First-principles data

According to RPBE ΔSCF on r2SCAN+rVV10 geometries, a surface Pt atom (bonded to 9 Pt, and to C of the adsorbate; 0.2 Å above the adsorbate-free surface's top heavy atom; one of 3 alike) beside the adsorbed product of the step Ru(dmbd)(CO)3 → C9H9O3Ru* + H* (Ru(dmbd)(CO)3 dissociates at a C-H bond of one of the diene's methyls; dmbd = 2,3-dimethylbutadiene) on pristine Pt(111) (adsorption density 0.94 nm⁻²) (remark: its lab check passed, but had no case like this; the program warned about the relaxation's electronic state; the product may have lower forms) has a Pt 4f7/2 BE (vs. E_F, one-point calibration to experiment) of 71.56 eV and a Pt 4f7/2 chemical shift referenced to the substrate's own Pt 4f7/2 line of 0.49 eV.